gas-phase ion-pair formation e⁻ + ZrCl3(OEt) → ZrCl2(OEt)⁺ + Cl⁻ + e⁻; ωB97M-V//ωB97X-D3(BJ) (remark: not checked against measurements); minimum energy thermochemically required for the reaction at 0 K: 8.48 eV
gaseous ReO2F3, name: trifluorodioxorhenium; binary-encounter-Bethe (BEB) theory on Hartree-Fock orbitals with an ωB97M-V threshold (remark: not checked against measurements; Hartree-Fock's electronic state may differ from DFT's); σ_max (total electron-impact ionization): 8.33 Å²; position of the maximum in the electron ionisation cross-section: 119 eV
amorphous InGaZnO_x (In/Ga/Zn molar ratio 4/2/3), In atom (bonded to 5 O; 2.98 Å from the defect) at interstitial H (charge +1; as a hydroxyl; nearest metals In at 2.6 Å, In at 2.6 Å, In at 2.7 Å, Ga at 2.8 Å and In at 3.0 Å); HSE06 on r2SCAN geometries (remark: such values missed their lab check, which had only other elements; a learned potential made the glass); ¹¹⁵In nuclear quadrupole coupling constant (C_Q): 155 MHz
am-InGaZnO4, Zn atom (bonded to 4 O; 3.81 Å from the defect) at an O vacancy (charge +2; the missing O was bonded to 1 Ga and 2 Zn; nearest metals Zn at 2.0 Å, Zn at 2.0 Å, Ga at 2.6 Å, Ga at 2.9 Å and In at 3.7 Å); r2SCAN meta-GGA (remark: such values missed their lab check; a learned potential made the glass; includes a lasting rearrangement of the glass); ⁶⁷Zn quadrupole coupling constant (C_Q): -25.3 MHz; asymmetry parameter η of the electric field gradient tensor: 0.62
diamond cubic Si (No. 227), S on a lattice site adjacent to Al on a lattice site (SSi–AlSi), charge 0, spin 1/2, about Cs symmetry, nucleus: Si with 4 Si at 2.35 to 2.36 Å, 5.77 Å from the atom with the most spin, mean of 2 alike; r2SCAN on HSE06 geometries (remark: the isotropic part lacks core polarization); ²⁹Si isotropic hyperfine coupling constant: -30.7 MHz; silicon-29 dipolar hyperfine coupling constant (A∥ − A_iso)/2: -1.59 MHz
amorphous InGaZnO_x (In/Ga/Zn molar ratio 1/1/4), O atom (neighbours Ga at 1.87 Å (which has 4 O), Zn at 1.89 Å (4 O), Zn at 1.96 Å (3 O); 2.84 Å from the defect) at an O vacancy (charge +1; the missing O was bonded to 1 In and 2 Zn; nearest metals Zn at 1.8 Å, In at 1.9 Å, Zn at 1.9 Å, Zn at 2.9 Å and In at 3.0 Å); HSE06 on r2SCAN geometries (remark: a learned potential made the glass; this form is never the stable one in HSE06); s contribution to the local spin moment in the PAW sphere: 0.004 electrons; p-electron spin moment of the atom within its PAW sphere: 0.060 electrons
gas-phase reaction CH3CH2SH + cyclo[OSiH2OSiH2] → CH3CH2SSiH2OSiH2OH, second reactant: a molecular model of a siloxane ring of two Si; surface modeled: silica; ωB97M-V//ωB97X-D3(BJ) (remark: not checked against measurements); enthalpic barrier at 298 K from infinitely separated reactants along the singlet reaction path: 81.8 kJ/mol
HfO2 (polar orthorhombic Pca2₁) doped with La on 12.5% of the cation sublattice and charge-balanced by vacancies on 3.12% of O sites, stress-free, Hf28La4O62 SQS supercell, one configuration; DFT (PBEsol) (remark: not checked against measurements); K_VRH: 191 GPa; VRH shear modulus: 81 GPa
aqueous conversion of [Cu(C3H3O4)(H2O)2] (distorted T-shaped, singlet, ligand bound by 1 carboxyl O, protonated at carboxyl O) to [Cu(C3H3O4)(H2O)] (linear, singlet, ligand bound by 1 carboxyl O, protonated at carboxyl O), balanced by liquid water; ligand, in any protonation state: malonate; LC-ωPBE-D3(BJ)/SMD//B3LYP-D4 with no outer waters (remark: not checked against measurements); ΔG° at 25 °C: -7.5 kJ/mol
Ag5 cluster adsorbed on the bare theta-TaN(0001) surface with Ta termination, best structure from the search, no reaction with the substrate; RPBE (remark: the same calculation in r2SCAN+rVV10 missed its lab check); average adatom–adatom binding energy per atom of the cluster, isolated-adatom reference (positive = attractive): -0.06 eV; detachment energy of one atom to an isolated adatom: -0.09 eV; E_f/atom, referenced to the bulk metal: -0.52 eV; per-atom atomisation energy of the adsorbed cluster into gas-phase atoms, leaving the clean slab: 2.53 eV; ΔE of fission into supported clusters of size 3 and 2: -0.11 eV
amorphous SiO2 with 4.1 OH groups/nm², C atom (in C5H15N2Si; bonded to 3 H and Si) of the adsorbed product of the step O-H* + SiMe2(NMe2)2 → O-SiMe(NMe2)2* + CH4, coverage = 0.69/nm2; r2SCAN ΔSCF on r2SCAN+rVV10 geometries (remark: its lab check passed, but had no case like this; one small patch, and a learned potential made the glass; the surface is metastable, as it has a lower form; the product may have lower forms); C 1s BE (vs. E_vac of the adsorbate-free surface, one-point calibration to experiment): 290.03 eV
bare Mo(110), reaction [C5H7O2]* + Mo(PhEt)2 → [C5H7O2]Mo(PhEt)* + PhEt (Mo(PhEt)2 = bis(ethylbenzene)molybdenum) at a full inhibitor layer of acetylacetone (enol) (bound by Hacac → C5H7O2* + ½ H2; 3.3 per nm²), 1.54 nm² cell; rev-vdW-DF2//r2SCAN+rVV10 (remark: not checked against measurements; from a constrained structure, not a true saddle; the true top may be higher); transition-state energy referenced to the reactants at infinite separation: 1.10 eV; activation energy from the adsorbed state: 1.74 eV